BaPtAs2 (space group No. 63) by MVS → density of states within about 0.2 eV of the Fermi energy 0.307 states/eV per atom